{"formula": "LaTaO4", "sg": "P2/c", "case": "(010) surface, 11.3 Å film", "xc": "DFT (r2SCAN)", "ionization potential [eV]": 7.0}
{"formula": "Zr2TiSnN4Cl4", "sg": "#42", "case": "two-dimensional crystal, 1-layer slab", "xc": "DFT (LDA)", "ionization potential [eV]": 6.8}
{"formula": "Mg2SSe", "sg": "#123", "case": "(110) slab, 13.3 Å slab", "xc": "DFT (LDA)", "ionization potential [eV]": 5.5}
{"formula": "MgZnSe2", "sg": "#186", "case": "(10-10) slab, 10.6 Å slab", "xc": "hybrid DFT (HSE06)", "ionization potential [eV]": 6.7}
{"formula": "PbFCl-type zirconium oxide sulfide", "case": "(100) slab, 19.9 Å slab", "xc": "DFT (LDA)", "ionization potential [eV]": 6.1}
{"formula": "monoclinic zinc tungsten oxide", "case": "(001) slab, 7.5 Å slab", "xc": "HSE06@PBE", "ionization potential [eV]": 8.8}
{"formula": "boron nitride", "sg": "#42", "case": "two-dimensional crystal, layer count 2", "xc": "DFT (r2SCAN)", "ionization potential [eV]": 6.0}
{"formula": "alpha-quartz silicon(IV) oxide", "case": "(0001) slab, 5.5 Å slab", "xc": "DFT (PBEsol)", "ionization potential [eV]": 8.3, "experiment": "SiO2 (amorphous): ionisation energy 9.4 eV"}
{"formula": "Mo2TeSSe2", "case": "two-dimensional crystal", "xc": "DFT (PBEsol)", "ionization potential [eV]": 5.2}
{"formula": "SnGePCl", "sg": "Pmn21", "case": "sheet, 2 layers", "xc": "rev-vdW-DF2", "ionization potential [eV]": 5.7}
{"formula": "β-trisilicon tetranitride", "case": "(0001) slab, 7.3 Å slab", "xc": "PBE+D3(BJ)", "ionization potential [eV]": 6.0}
{"formula": "MgCdTe2", "sg": "#156", "case": "(11-20) slab, 6.8 Å slab", "xc": "DFT (LDA)", "ionization potential [eV]": 5.8}